{"formula": "the reaction CuO(cod)* → CuO* + cod* on Cu(111)", "case": "cod: 1,5-cyclooctadiene", "xc": "rev-vdW-DF2", "remark": "the saddle has no imaginary mode on a rigid slab", "Cu-C bond length in the transition state (breaking bond) [Å]": 3.84, "q_ads(TS), net Bader charge [e]": -0.67, "change in forward activation energy on including zero-point energy [eV]": -0.05}
{"formula": "shorted metal-ferroelectric-metal structure of Pca2_1 Hf0.5Zr0.5O2(001) with N-terminated TiN(111) as top and bottom electrodes", "case": "t = 8 cation layers, ordered alloy, B1 TiN strain-matched to the film, abrupt monodomain model, P = 0 for cubic fluorite, 1/2 excess O per outermost cation at the top interface, P pointing from top to bottom", "xc": "RPBE on r2SCAN+rVV10 geometries", "remark": "not checked against measurements; an electrode reconstructed", "electric field in the film perpendicular to the interfaces (positive in the polarisation direction) [MV/cm]": 6.9}
{"formula": "unsupported (101) nanosheet comprising 6 cationic layers of t-HfO2 (P42/nmc)", "case": "1 La replacing Hf plus 1 F replacing O per 45 Å² cell, dopants in the surface cation layer, no adsorbates, indices w.r.t. the 3.6 × 3.6 × 5.2 Å cell", "xc": "r2SCAN+rVV10", "remark": "not checked against measurements; the doped film is only metastable", "mean doping-induced bond-vector change in cation layer 1 from the dopant-side face [Å]": 0.38, "mean doping-induced bond-vector change in cation layer 2 from the dopant-side face [Å]": 0.12, "mean doping-induced bond-vector change in cation layer 3 from the dopant-side face [Å]": 0.04, "mean doping-induced bond-vector change in cation layer 4 from the dopant-side face [Å]": 0.02, "mean doping-induced bond-vector change in cation layer 5 from the dopant-side face [Å]": 0.01, "mean doping-induced bond-vector change in cation layer 6 from the dopant-side face [Å]": 0.01}
{"formula": "second transition state in the aqueous cleavage of the Si-H bond of SiH3-H by F⁻ with NH4⁺", "case": "3 further explicit waters, etchant at 1 mol/L, its parts already together, associative path; at this point: Si-H breaks and H transfer", "xc": "ωB97M-V/SMD//B3LYP-D4", "Si-H WBO (bond to leaving group)": 0.30, "IAO net charge q(Si) of the central atom [e]": 0.93, "net atomic charge of the leaving H from IAO population analysis [e]": -0.22}
{"formula": "bare monoclinic HfO2(001)", "case": "C atom (bonded to 3 H and Si, and to Hf of the surface) of intact adsorbed SiMe4, coverage 0.95 per nm²", "xc": "HSE06 ΔSCF on r2SCAN+rVV10 geometries", "remark": "not checked against measurements; the surface is metastable, as it has a lower form", "core-level C 1s binding-energy shift (relative to C bonded to 3 H and Si in gaseous SiMe4) [eV]": -0.13}
{"formula": "gallium(III) nitride", "sg": "P6_3mc, hexagonal", "case": "N knock-on, one trajectory in a 192-atom wurtzite supercell at 0 K, primary knock-on atom bound to 4 Ga and given 20.6 eV of kinetic energy, impulse approx. 3° from [10-10] and 59° from aiming at a bonded neighbour, launch line offset 0.5 Å from the Ga atom 3.7 Å ahead", "xc": "r2SCAN molecular dynamics", "kinetic energy of the primary knock-on atom at 292.6 fs [eV]": 0.10, "kinetic energy of the primary knock-on atom at 439.21 fs [eV]": 0.03}
{"formula": "amorphous gallium-zinc oxide (5:1 Ga:Zn)", "case": "O atom (bonded to 3 Ga at 1.84 to 1.98 Å), quenched sample no. 5, free of defects", "xc": "HSE06 on r2SCAN geometries", "remark": "such values missed their lab check; a learned potential made the glass; the sign means little, as η is near 1", "oxygen-17 quadrupolar coupling C_Q [MHz]": 4.65}
{"formula": "Ga on Ru's site in amorphous Ru72B28", "case": "mean over sites", "xc": "PBEsol on r2SCAN geometries", "remark": "not checked against measurements; a learned potential made the glass; some hops end in hardly any well; only 2 sites gave a value; sites were chosen for an easy hop of the host's atom", "ΔE‡ for the hop into a neighboring Ru vacancy [eV]": 0.46}
{"formula": "clean (0001) face of α-phase Al2O3", "case": "band of the antisymmetric deformation of CH3 bonded to N (mixed with the umbrella of CH3 bonded to N; 8 modes per cell) at the reacting site after the step SiMe2(NMe2)2 → SiMe2(NMe2)* + NMe2*, cell area 1.4 nm²", "xc": "r2SCAN+rVV10", "remark": "such values missed their lab check in r2SCAN+rVV10; other bonds also changed, which the equation doesn't show; the product may have lower forms", "harmonic wavenumber of the lowest mode in the band [cm⁻¹]": 1449, "harmonic frequency ω of the band's highest-frequency mode [cm⁻¹]": 1505, "harmonic vibrational frequency for an electric field normal to the surface [cm⁻¹]": 1494, "ω_harm (E ∥ surface) [cm⁻¹]": 1487}
{"formula": "reaction Al(CH3CH(CH2)CH3)3* → Al(CH3CH(CH2)CH3)2* + CH3CH(CH2)CH3* on Al-terminated RuAl(100) precovered with 1.9 Me-amd per nm²", "case": "1.61 nm² cell, Me-amd: N,N'-dimethylacetamidinate", "xc": "optB88-vdW//rev-vdW-DF2", "remark": "the same calculation in rev-vdW-DF2 missed its lab check on clean surfaces' barriers; the barrier may be far too high, as the path may not begin at the reactant's lowest pose; the saddle has no imaginary mode on a rigid slab; any barrier to entering the layer is left out", "transition-state energy referenced to the vapor-phase reactant [eV]": -1.08}
{"formula": "InGaAs2", "case": "recoiling As atom, CuAu-ordered zinc blende structure, bonded to 2 Ga and 2 In, 144-atom cell at 0 K, kicked along [1 -0.15 -0.7], 42° from pointing at a bonded neighbour, on a line that passes 1.1 Å from the As atom 4.2 Å ahead", "xc": "r2SCAN molecular dynamics", "remark": "not checked against measurements; from the kinematics of one head-on collision with a free atom", "E_min of H ions to transfer E_d (any surviving defect) [eV]": 286, "E_min of He ions to transfer E_d (any surviving defect) [eV]": 77.9, "E_min of B ions to transfer E_d (any surviving defect) [eV]": 34.0, "E_min of F ions to transfer E_d (any surviving defect) [eV]": 23.2, "E_min of Ar ions to transfer E_d (any surviving defect) [eV]": 16.5, "E_min of As ions to transfer E_d (any surviving defect) [eV]": 15.0}
{"formula": "A-type lanthanum(III) oxide", "case": "Fe atom occupying a La lattice site, spin-polarized, total moment 6 μB at charge state +3 and 7 μB at charge state +2, not the lowest-energy structure but a metastable one at charge state +3", "xc": "DD-r2SCAN", "remark": "the same atoms are lower as another defect; may be a broken-symmetry spin state", "mass-weighted lattice relaxation ΔQ between the +3 and +2 charge states [amu^½ Å]": 3.37, "maximum atomic displacement between charge states +3 and +2 [Å]": 0.13}
{"formula": "an O vacancy near the interface of amorphous Al2O3 on amorphous SiO2", "case": "5.2 Å into the amorphous Al2O3 from interface 1", "xc": "HISS", "remark": "one site in one model; the glass itself may hold the carrier; the same calculation in HSE06 missed its lab check", "defect level (0/-2) above E_V of a-Al2O3 [eV]": 5.86}
{"formula": "Pd2Al3", "sg": "P-3m1, trigonal", "case": "freestanding (10-10) thin film (t = 1.9 nm), 16 atomic planes, both outermost planes Al, [1-210] transport at 300 K", "xc": "RPBE on rescaled r2SCAN geometries", "remark": "not checked against measurements", "ballistic conductance per unit width [G₀/nm]": 11.2, "specific ballistic conductance G_b/A [×10¹⁵ S/m²]": 0.451, "conductance per unit cross section relative to bulk in the ballistic limit": 0.827, "conductivity normalised by its bulk value at the same constant τ": 0.721}
{"formula": "monoclinic ZrO2", "sg": "P21/c", "case": "Sn on Zr's site, charge -1, spin 1/2, about C1 symmetry, nucleus: O with 2 Zr at 2.03 to 2.12 Å and 1 Sn at 2.10 Å, 2.1 Å from the atom with the most spin", "xc": "r2SCAN on HSE06 geometries", "remark": "this charge is never the stable one; in a test radical the isotropic part was over 25% off the all-electron value", "isotropic ¹⁷O HFCC [MHz]": -72.8, "¹⁷O dipolar hyperfine coupling T (A∥ = a_iso + 2T) [MHz]": -8.86}
{"formula": "zircon-type ZrSiO4", "case": "H interstitial, total magnetic moment 0 μB for q = +1 and 1 μB for q = 0", "xc": "r²SCAN", "remark": "one charge is never the lowest (negative U)", "mass-weighted lattice relaxation ΔQ between the +1 and 0 charge states [amu^½ Å]": 1.07, "maximum atomic displacement between charge states +1 and 0 [Å]": 0.07}
{"formula": "O dangling bond (backed by one Si) with added H near the interface of SiO2 on Si(001) under 1.5% biaxial tension", "case": "at a depth of 5.4 Å in amorphous SiO2 from interface 1", "xc": "r²SCAN", "remark": "one site in one model; this method missed its lab check", "oxygen-hydrogen bond length, charge state 0 [Å]": 0.963, "ω_e of the O-H stretch, charge state 0 [cm⁻¹]": 3738, "anharmonic O-H stretch LVM frequency, charge state 0 [cm⁻¹]": 3526, "harmonic ω(O-D) at charge state 0 [cm⁻¹]": 2721, "anharmonic ν(O-D), q = 0 [cm⁻¹]": 2609}
{"formula": "monoclinic gallia", "case": "Tc atom occupying a Ga lattice site, charge +3, spin 1/2, on the Ga site with 4 O at a mean 1.84 Å, about Cs symmetry, nucleus: Ga with 6 O at 1.87 to 2.18 Å, 3.35 Å from the atom with the most spin", "xc": "DD-PBE0 on HSE06 geometries", "remark": "the isotropic part lacks core polarization", "A_iso(⁶⁹Ga) [MHz]": 8.96, "b(⁶⁹Ga) (axial hf term, A∥ = a + 2b) [MHz]": 1.28}
{"formula": "additional S atom in a-Ta2N", "case": "averaged over cells, most stable site half occupied in equilibrium with ideal triplet S2 gas", "xc": "RPBE on rescaled r2SCAN geometries", "remark": "not checked against measurements; a most stable site has a host atom moved to another place, and a lower one may have been missed; a learned potential made the glass", "log₁₀[p_gas(25 °C)/bar]": -66.5, "log₁₀[p_gas(100 °C)/bar]": -51.1, "log₁₀[p_gas(400 °C)/bar]": -24.0}
{"formula": "ZrBr4/D0_23-ZrAl3(110) (Al-terminated)", "xc": "detailed balance with unit sticking on RPBE//rev-vdW-DF2", "remark": "the same calculation in rev-vdW-DF2 missed its lab check on binding energies", "log₁₀ of the desorption rate coefficient in s⁻¹ at 200 °C": 6.3, "log₁₀ of the desorption rate coefficient in s⁻¹ at 300 °C": 8.2, "log₁₀ of the desorption rate coefficient in s⁻¹ at 400 °C": 9.5}
{"formula": "germanium", "sg": "Fd-3m, cubic", "case": "Pt dopant on the Ge lattice site at the Shockley partial with 30° between its line and Burgers vector, Burgers vector 1/6⟨112⟩, line along ⟨110⟩, glide plane (111), core structure: glide set, with its core atoms paired along the line, one defect per 16.1 Å of line", "xc": "r²SCAN", "Pt nearest-neighbour distance at the dislocation core (q = -1) [Å]": 2.41, "Löwdin charge on Pt at the dislocation core in charge state -1 [e]": 0.36, "Hirshfeld magnetic moment of Pt at the dislocation core in charge state -1 [μB]": 0.16, "distance from the dislocation core center to the most stable site, q = -1 [Å]": 2.1, "excess Voronoi volume, in the undecorated dislocation core, of the lowest-energy site for defect charge -1 [%]": 8.5}
{"formula": "TiN(111) capped by a complete NH layer occupying the next N layer's sites", "case": "reaction N-H* + AlCl3 → N-AlCl2* + HCl (first ligand exchange), 0.93 nm² surface cell", "xc": "rev-vdW-DF2//r2SCAN+rVV10", "remark": "r2SCAN+rVV10 missed its lab check on barriers", "transition-state energy relative to the adsorbed state [eV]": 0.86, "ΔE‡ measured from the infinitely separated reactants [eV]": -0.98, "reverse barrier from the adsorbed products [eV]": 0.20, "overall activation energy, largest rise from any state to a later one, with desorption included [eV]": 1.07}
{"formula": "siloxane-terminated α-quartz SiO2(0001) surface", "case": "surface O atom (bonded to Si, and to Hf of the adsorbate; 1.5 Å above the adsorbate-free surface's top heavy atom) beside the adsorbed product of the step Hf(NEtMe)4 → Hf(NEtMe)3* + NEtMe*, 0.70 nm⁻² coverage", "xc": "r2SCAN on r2SCAN+rVV10 geometries", "remark": "the product may have lower forms", "Bader effective charge of oxygen in the ground state [e]": -1.43, "QTAIM charge of O in the presence of the core hole, including the hole's charge [e]": -0.83}
{"formula": "Sn on Ga's site with added H near the interface of amorphous Al2O3 on β-Ga2O3(-201)", "case": "at a depth of 7.0 Å inside the β-Ga2O3, measured from interface 1", "xc": "r²SCAN", "remark": "one site in one model; its depth differs with its charge; not checked against measurements", "binding energy (positive if bound) relative to interstitial H 4.3 Å into the β-Ga2O3 (Fermi level at the VBM of β-Ga2O3) [eV]": -0.46, "binding energy (positive if bound) relative to interstitial H 4.3 Å into the β-Ga2O3 (Fermi level at mid-gap of β-Ga2O3) [eV]": -0.46, "binding energy (positive if bound) relative to interstitial H 4.3 Å into the β-Ga2O3 (Fermi level at the CBM of β-Ga2O3) [eV]": -0.46}
{"formula": "amorphous In-Ga-Zn oxide (In:Ga:Zn = 1:2:1)", "case": "O atom (bonded to 1 In, 2 Ga and 1 Zn; 2.51 Å from the defect) at an O vacancy with one H 3.5 Å away (charge -1; as H on metal; the missing O was bonded to 1 In and 2 Ga; the metals nearest to the vacant site are In at 1.5 Å, Ga at 1.7 Å, In at 2.6 Å, Ga at 2.9 Å and Ga at 3.2 Å)", "xc": "r²SCAN", "remark": "such values missed their lab check; a learned potential made the glass; metals trap two of the electrons, and in HSE06 such forms are almost never as stable as charge +1", "oxygen-17 quadrupolar coupling C_Q [MHz]": 1.55, "η_Q": 0.52}
{"formula": "FeF3(01-12) at its fivefold site", "case": "reaction Fe(acac)2* + F* + Hacac(g) → Fe(acac)3* + HF(g) at a top Fe atom (originally bonded to 5 F), 1.33 nm² cell", "xc": "ωB97M-V//r2SCAN+rVV10", "remark": "not checked against measurements; a state may be metastable; crowded by its periodic images", "ΔE_uptake of the ligand [eV]": 0.87}
{"formula": "reaction Co(acac)3* + H* → Co(acac)2* + Hacac* on Co/Si-terminated CoSi(100) precovered with 10.2 H per nm²", "case": "1.56 nm² cell, Hacac: acetylacetone (enol), acac: acetylacetonate", "xc": "rev-vdW-DF2", "remark": "the barrier may be too low, as DFT didn't follow the whole path; DFT didn't follow the whole path", "Co-O bond length in the transition state (breaking bond) [Å]": 2.01, "O-H bond length in the transition state (forming bond) [Å]": 1.32, "rigid-slab imaginary frequency at the first-order saddle point, given as a positive number [cm⁻¹]": 1126, "q_ads(TS), net Bader charge [e]": -0.82, "change in forward activation energy on including zero-point energy [eV]": -0.14}
{"formula": "amorphous phase of In-Ga-Zn-O with 4:2:3 cation stoichiometry", "case": "H atom (neighbours Zn at 1.57 Å (which has 3 O), In at 2.16 Å (5 O); nearest O at 2.81 and 2.98 Å) at an O vacancy holding one H (charge 0; as H on metal; the missing O was bonded to 3 In and 1 Zn; nearest metals In at 1.9 Å, In at 2.4 Å, Zn at 2.5 Å, In at 2.6 Å and Zn at 3.6 Å)", "xc": "r²SCAN", "remark": "not checked against measurements; a learned potential made the glass; it may ionize in a larger cell; this form is never the stable one in HSE06", "¹H a_iso [MHz]": 94, "principal hyperfine parameter A_ii of ¹H (smallest in magnitude) [MHz]": 89.0, "intermediate-magnitude principal value of the ¹H hyperfine tensor [MHz]": 90.0, "¹H hyperfine coupling tensor principal component (largest in magnitude) [MHz]": 101}
{"formula": "BN", "sg": "F-43m", "case": "C on N's site next to a vacancy of B, charge 0, spin 1, about C3v symmetry, nucleus: N with 4 B at 1.56 to 1.58 Å, 2.46 Å from the atom with the most spin, mean of 6 alike", "xc": "HSE06", "isotropic ¹⁴N hfcc [MHz]": 3.16, "¹⁴N anisotropic hyperfine constant b (A∥ = a + 2b) [MHz]": 1.21, "¹⁴N nuclear quadrupole coupling constant [MHz]": 0.19, "quadrupolar asymmetry parameter η_Q": 0.12, "spin-up minus spin-down electron count in the atom's Voronoi cell [electrons]": 0.037, "site-projected net spin of s character (PAW sphere) [electrons]": 0.003}
{"formula": "Si(111) slab with every first-layer Si singly terminated by Cl", "case": "surface Cl atom (bonded to Si; 3.3 Å above the adsorbate-free surface's top heavy atom) beside reacted ClF3 (split into Cl (on Si), 2 × F (on Si) and Cl2FSi (with Cl2Si from the slab, with no bond to the surface)), 0.87 nm⁻² coverage", "xc": "HSE06 ΔSCF on r2SCAN+rVV10 geometries", "remark": "other products may be lower", "Cl 2p3/2 binding energy (referenced to the vacuum level of the adsorbate-free surface, calibrated to one measured line) [eV]": 206.24}
{"formula": "Ta(C2H5)(CH3)3Cl + Zn(C2H5)2 → Ta(C2H5)2(CH3)3 + Zn(C2H5)Cl (gas-phase ligand exchange)", "xc": "PW6B95-D3(BJ)//ωB97X-D3(BJ)", "remark": "not checked against measurements; the saddle lies below the separated products", "298 K activation enthalpy for the singlet channel measured from the separated-reactant asymptote [kJ/mol]": 2.7}
{"formula": "amorphous In-Ga oxide (In:Ga = 1:5)", "case": "Ga atom (neighbours O at 1.85, 1.85 and 1.85 Å; H at 1.59 Å; nearest metal Ga at 2.96 Å; 1.59 Å from the defect) at interstitial H (charge -1; as H on metal; nearest metals Ga at 1.6 Å, In at 2.3 Å, Ga at 3.0 Å, In at 3.1 Å and Ga at 3.2 Å)", "xc": "LAK ΔSCF on r2SCAN geometries", "remark": "not checked against measurements; a learned potential made the glass; usually not the lowest form at this charge; without the cell's charged background, about 0.2 eV higher per unit of positive charge", "ΔE_B(Ga 2p) with respect to the pristine-film Ga average [eV]": -0.23}